| Formula | Symmetry | Case | measured | Functional | Remark | Result |
|---|---|---|---|---|---|---|
| tetragonal PbTiO3 | P4mm | at 4 GPa | - | DFT-HSE06 | - | theoretical bandgap energy 2.94 eV |
| ordered Sn$_{0.5}$Ge$_{0.5}$S | No. 26 | constrained to the SnGeSe$_2$ lattice | - | rev-vdW-DF2 | doubtful | electron effective mass m* 0.35 m₀ |
| RuCuAl$_4$ | No. 129 | (001) biaxial strain, ε = +1% | - | DFT-PBE | - | lattice parameter a 4.176 Å; c-axis length 11.52 Å; ρ 4.504 g/cc; average nearest-neighbor distance 2.529 Å; minimum first-shell distance around Cu 2.516 Å; d$_{max}$ from Cu to its first coordination shell 2.559 Å |
| Au5Ag2 | R-3m | - | - | EAM (force field) | - | volume per atom 16.9 Å3/atom |
| antiperovskite MgCCo$_3$ | - | nonmagnetic calculation | - | DFT (LDA) | - | DOS near E$_F$ (about ±0.4 eV) 0.986 states/eV per atom |
| GdScF$_6$ | No. 164 | - | - | SevenNet-l3i5+D3(BJ) (machine-learned potential) | - | stiffness matrix element C44 26.94 GPa |
| K$_2$BaSi$_4$ | No. 46 | - | - | PW91 | - | theoretical E$_g$^dir 1.324 eV |
| ordered GaP$_{0.5}$As$_{0.5}$ | No. 115 | (100) biaxial strain, ε = -0.5% | - | DFT-PBEsol | - | volume per atom 21.2 Å3/atom |
| MgHg2ZnO4 | Pmmm | at 8 GPa | - | MACE-MPA-0 (machine-learned potential) | - | volume per atom 12.3 Å3/atom |
| Heusler MnFe$_2$Al | - | constrained to the MnFe$_2$Si lattice | - | DFT (LDA) | doubtful | DOS near E$_F$ (about ±0.2 eV) 0.658 states/eV per atom; spin polarization near E$_F$ 85.88 % |
| WSSe | - | sheet | - | DFT (LDA) | - | theoretical bandgap energy 0.00 eV |
| InGaNAs | No. 6 | - | - | DFT-PBEsol | - | volume per atom 19.1 Å3/atom |
| PbSnSSe | No. 38 | at 6 GPa | - | DFT-r2SCAN | - | lattice parameter a 4.144 Å; b-axis length 4.088 Å; c-axis length 11.27 Å; ρ 7.598 g/cc; average nearest-neighbor distance 2.684 Å; minimum first-shell distance around Pb 2.758 Å |
| wurtzite AlSb | No. 186 | (0001) biaxial strain, ε = +1.5% | unstrained AlSb (F-43m): smallest direct gap 2.15 eV | GW (G0W0 from PBE) | - | theoretical E$_g$^dir 1.443 eV |
| SrEr$_2$Fe$_2$O$_7$ | No. 139 | - | - | PBE+U | - | heat of formation -2.89 eV per atom |
| NaLaSn$_2$O$_6$ | No. 225 | - | - | rSCAN | - | heat of formation -2.30 eV per atom |